First-principles data

Within r2SCAN+rVV10//rev-vdW-DF2, CH₃C(CH)OH(ads) → CH₃C(CH)O(ads) + H(ads) on the Mo(110) surface (remark: the same calculation in rev-vdW-DF2 missed its lab check) is found to have an activation energy from the adsorbed reactant of 0.51 eV.
An In atom (neighbours O at 2.06, 2.10, 2.28 and 2.33 Å; H at 1.72 Å; nearest metal Zn at 3.06 Å; 1.72 Å from the defect) at an O vacancy holding two H (charge +2; as one H on metal and a hydroxyl; the missing O was bonded to 2 In and 2 Zn; nearest metals In at 2.0 Å, Zn at 2.5 Å, In at 2.8 Å, Zn at 3.1 Å and Zn at 3.5 Å) in amorphous In-Ga-Zn-O (In:Ga:Zn = 1:1:2) was studied in HSE06 ΔSCF on r2SCAN geometries (remark: not checked against measurements; a learned potential made the glass; without the cell's charged background, about 0.2 eV higher per unit of positive charge), where its In 3d chemical shift in binding energy, referenced to the average of all In sites in the defect-free film equals 0.26 eV.
Within r2SCAN+rVV10, the intralayer Se interstitial in freestanding monolayer 2H-WSe₂ under 4% biaxial tensile strain (remark: the same atoms are lower as another defect; such values missed their lab check) is found to have a (+1/0) level relative to the valence band maximum of 0.38 eV, a (+1/0) level's depth below the conduction band minimum of 0.73 eV, a (+1/0) charge transition level relative to the vacuum level of -5.02 eV, a (0/-1) level relative to the valence band maximum of 1.24 eV, a (0/-1) level's depth below the conduction band minimum of -0.12 eV and a (0/-1) charge transition level relative to the vacuum level of -4.16 eV.
a silicon dangling bond back-bonded to three oxygen atoms near the interface of SiO₂ with Si₀.₇₅Ge₀.₂₅(001) coherently strained to Si (3.6 Å into the amorphous SiO2 from interface 2, total charge 0, reaction: Si-H + H2O → Si-OH + H2) was studied in r2SCAN+rVV10 + transition-state theory with a kT/h prefactor (remark: one path at one site in one model; the products have a lower arrangement; not checked against measurements), where its log10 of the reverse-reaction rate per second with zero-point vibrational energy correction, 125 °C equals -12.6 and its log10 of the reverse-reaction rate per second with zero-point vibrational energy correction, 400 °C equals -2.0.
an O vacancy holding one H in amorphous Ga-Zn oxide (Ga:Zn = 5:1) (charge -1, with H bonded to Ga at 1.55 Å, Ga at 2.13 Å, and 2.69 Å from the nearest O) was studied in r²SCAN (remark: a learned potential made the glass; this method's wavenumbers just missed their lab check), where its highest harmonic wavenumber of H equals 1949 cm^-1 and its H Bader charge equals -0.41 e.
An N atom (in C4H11NSi; bonded to 2 C and Si, and to Si of the surface) of reacted SiMe3(NMe2) (split into C4H11NSi (on N and Si), H (on N) and CH3 (on Si)) on β-Si₃N₄ (0001) surface without adsorbates (at a coverage of 0.67/nm²) was studied in r2SCAN ΔSCF on r2SCAN+rVV10 geometries (remark: its lab check passed, but had no case like this; the surface is metastable, as it has a lower form; other products may be lower), where its N 1s binding energy (referenced to the vacuum level of the adsorbate-free surface, calibrated to one measured line) equals 406.52 eV, its N 1s binding energy shift relative to the substrate peak equals 3.89 eV, its initial-state component of the N 1s binding energy shift with respect to the substrate line equals 3.55 eV and its relaxation contribution to the N 1s chemical shift with respect to the substrate peak equals 0.34 eV.
the first transition state in the aqueous cleavage of the Si-C bond of Si(OSiH3)3-CH3 (a cluster model of a low-k organosilicate) by water (helped by ethylenediamine) (3 further explicit waters, etchant at 1 mol/L, associative path; at this point: Si-O forms and H transfer) was studied in B3LYP-D4/C-PCM, where its Si–C_LG distance (LG: leaving group) equals 1.862 Å, its imaginary frequency (absolute value) equals 386 cm^-1, its r(Si–O, forming) equals 2.090 Å and its attack angle relative to the bond to the leaving group equals 85 degrees.
Within ωB97M-V//ωB97X-D3(BJ), the gas-phase dissociation SnCpCl3⁺ → SnCl3⁺ + Cp (remark: not checked against measurements) is found to have a ΔE of dissociation at 0 K of 2.36 eV.
Within r2SCAN+rVV10, the reaction Ta(NMe2)5 → Ta(NMe2)4* + NMe2* (dissociative adsorption) on bare amorphous InGaZnO4 (1.16 nm² supercell) (remark: one patch of a glass that a learned potential made) is found to have a zero-point energy correction to the adsorption energy before reaction of 0.01 eV.
Within scalar-relativistic MP2, an isolated pair of neutral Si and Kr atoms (lowest electronic state found, relative to the separate atoms) (remark: not checked against measurements) is found to have a V(r = 0.2 Å) of 9522.1 eV, a V(r = 0.25 Å) of 5920.9 eV, a V(r = 0.3 Å) of 3849.4 eV, a V(r = 0.35 Å) of 2627.0 eV, a V(r = 0.4 Å) of 1876.8 eV and a V(r = 0.45 Å) of 1392.1 eV.
layered perovskite Sr₃Ti₂O₇ (Ruddlesden-Popper type) with Zr occupying 1 of the Ti sites in every 2 formula units (stress-free, space group C2, the ideal Ruddlesden-Popper cell's axes a ≤ b) was studied in PBEsol on r2SCAN+rVV10 geometries (remark: not checked against measurements), where its ⟨Z*aa⟩ of Ti equals 6.82 e, its average Ti Born charge Z* parallel to b equals 6.82 e, its average dynamical effective charge of titanium in the c direction equals 5.71 e, its ⟨Z*aa⟩ of O equals -2.96 e, its average O Born charge Z* parallel to b equals -2.96 e and its average dynamical effective charge of oxygen in the c direction equals -2.78 e.
Within r2SCAN+rVV10, an MFM capacitor at V = 0 (film: Pca21 Hf₀.₅Zr₀.₅O₂ (001), both electrodes: RuO₂ (100) with O termination) (4 cation planes thick, ordered alloy, rutile RuO2 strained to fit the film, abrupt single-domain model, polarization counted from cubic fluorite, polarity named as it started, at the interface that the polarization points toward) (remark: not checked against measurements; the film distorted out of its phase; the film reconstructed here) is found to have a number of contacts per unit area between film Zr and electrode Ru atoms of 7.6 per nm², a minimum d(Zr–Ru) across the interface (film Zr, electrode Ru) of 2.96 Å and a mean contact distance d(Zr_film–Ru_electrode) of 3.27 Å.
Within PBEsol, vacancy-assisted diffusion of substitutional tantalum on rhodium sites in Rh (Fm-3m, no. 225) (path: the lowest for long-range travel) is found to have a migration energy of 2.01 eV.
one K atom on free-standing monolayer h-BN with a four-atom hole (one N and its three neighbours) whose 6 rim atoms are replaced by O was studied in RPBE on r2SCAN+rVV10 geometries (remark: the same calculation in r2SCAN+rVV10 missed its lab check), where its adsorption energy at the most stable site, relative to the isolated atom (positive = bound) equals 0.37 eV, its ΔETS for atom permeation, referenced to the gas-phase atom equals 0.02 eV, its energy at the most stable site relative to an adatom on the pristine sheet equals -0.45 eV and its saddle-point energy for permeation through the sheet, relative to an adatom on the pristine sheet equals -0.06 eV.
Within transition-state theory on HSE06-D3(BJ)//r2SCAN+rVV10 (no better than guessing on published processes), the initial uptake of B2H6 with no inhibitor on Si(100)-(2×1) with Cl-Si-Si-Cl dimers versus OH-terminated amorphous SiO₂ (4.1 groups/nm²) (precursor supplied at 10 Pa) (remark: r2SCAN+rVV10 missed its lab check on sticking probabilities; first steps on ideal surfaces, not a film's selectivity; one patch of a glass that a learned potential made; the limits are for a further step that takes 1 s or no time; the slab has a lower form; this approach missed its lab check on selectivity) is found to have a lower limit of the log10 uptake rate ratio (Cl-terminated Si/SiO₂) at 400 °C of -14.9, a lower limit of the log10 uptake rate ratio (Cl-terminated Si/SiO₂) at 500 °C of -14.7, a lower limit of the log10 uptake rate ratio (Cl-terminated Si/SiO₂) at 600 °C of -14.5, an upper bound on log10 of the ratio of the uptake rate on Cl-terminated Si to that on SiO₂ at 400 °C of -7.9, an upper bound on log10 of the ratio of the uptake rate on Cl-terminated Si to that on SiO₂ at 500 °C of -6.8 and an upper bound on log10 of the ratio of the uptake rate on Cl-terminated Si to that on SiO₂ at 600 °C of -5.9.
Within r2SCAN+rVV10, the reaction Mo(cht)(CO)3 → Mo(cht)(CO)2* + CO (Mo(cht)(CO)3 = tricarbonyl(cycloheptatriene)molybdenum) at a full inhibitor layer of (dimethylamino)trimethylsilane (bound by SiMe3(NMe2) + H* → SiC3H9* + C2H7N; 2.7 per nm²), less one molecule per cell, on OH-terminated amorphous Al₂O₃ (7.2 OH nm⁻²) (surface cell area 1.11 nm²) (remark: an unconfirmed saddle; one patch of a glass that a learned potential made; the slab has a lower form) is found to have a Mo–O distance of the forming or breaking bond in the activated complex of 2.23 Å and a Mo–C distance of the forming or breaking bond in the activated complex of 2.74 Å.
Within harmonic transition-state theory on r2SCAN+rVV10//rev-vdW-DF2, the reaction COOH* → CO2* + H* on Si-terminated hexagonal MoSi2(10-11) (remark: the same calculation in rev-vdW-DF2 missed its lab check on barriers) is found to have a log10 of the reverse rate constant in s⁻¹ at 300 °C, per site at unit coverages of 2.8.
adsorbed Ti cluster of size n = 2 on W(110) (most stable cluster geometry obtained, surface reaction not included) was studied in r2SCAN+rVV10 (remark: this method missed its lab check), where its energy gain per atom on clustering of isolated adatoms (positive if clustering is favorable) equals 0.01 eV, its energy required to detach a single atom from the cluster onto the bare surface as an isolated adatom equals 0.03 eV, its formation energy per atom with respect to bulk metal equals -0.28 eV and its cluster binding energy per atom with respect to atoms in vacuum (> 0 if bound) equals 5.16 eV.
Within TASK on r2SCAN geometries, InP (F-43m) with C on 3.7% of the P sites (7.3×10²⁰ cm⁻³) (periodic array of neutral dopants, at the undoped r2SCAN+rVV10 lattice, no spin-orbit coupling) (remark: the same calculation in HSE06 missed its lab check) is found to have a Moss–Burstein shift from rigid-band doping of the pure host to the same hole concentration of 0.368 eV, an optical effective mass m*_opt (undoped host, rigid bands, same hole concentration) of 0.500 m_e and a bare plasma frequency ωp of the pristine host under rigid-band p-type doping to the same carrier density of 1.42 eV.
the aqueous reaction SiF(OSiH3)3 + H3PO4 → HF + Si(OSiH3)3(OP(O)(OH)2) (undissociated molecules at 1 mol/L in pure water, no explicit solvent) was studied in LC-ωPBE-D3(BJ)/SMD//B3LYP-D4 (remark: checked against only a few measurements; the continuum hydrates HF too weakly), where its ΔrG(25 °C) equals 32.9 kJ mol⁻¹.
Within HSE06 ΔSCF on r2SCAN geometries, an O atom (neighbours Zn at 1.86 Å (which has 3 O), In at 2.19 Å (5 O), In at 2.28 Å (5 O), In at 2.47 Å (6 O); 3.86 Å from the defect) at an O vacancy (charge 0; the missing O was bonded to 3 In and 1 Ga; nearest metals In at 1.5 Å, In at 1.9 Å, Ga at 2.4 Å, In at 2.8 Å and Zn at 3.2 Å) in amorphous In-Ga-Zn oxide (In:Ga:Zn = 2:1:1) (remark: not checked against measurements; a learned potential made the glass; includes a lasting rearrangement of the glass) is found to have an O 1s chemical shift in binding energy, referenced to the average of all O sites in the defect-free film of 0.31 eV.
NiHCl* → NiCl* + H* on Al/Ni-terminated NiAl(110) was studied in harmonic transition-state theory on r2SCAN+rVV10//rev-vdW-DF2 (remark: the same calculation in rev-vdW-DF2 missed its lab check on barriers), where its log10 of the forward rate constant in s⁻¹ at 200 °C equals 10.1, its log10 of the forward rate constant in s⁻¹ at 300 °C equals 10.7, its log10 of the forward rate constant in s⁻¹ at 400 °C equals 11.1 and its log10 of the reverse rate constant in s⁻¹ at 300 °C, per site at unit coverages equals 11.4.
the gas-phase dissociation Zr(MeCp)2Me → Zr(MeCp)Me + MeCp was studied in PBE0-D3(BJ)//ωB97X-D3(BJ) (remark: not checked against measurements), where its bond dissociation energy (BDE) at 0 K equals 4.56 eV.
Within scalar-relativistic r2SCAN, a two-atom system of uncharged F and Pb in free space (vs. Ecm, classical scattering on the repulsive part of V(r), lowest state found) (remark: not checked against measurements) is found to have a transport cross section at 100 eV of 3.52 Å², a transport cross section at 300 eV of 2.14 Å², a transport cross section at 1000 eV of 1.10 Å² and a transport cross section at 3000 eV of 0.535 Å².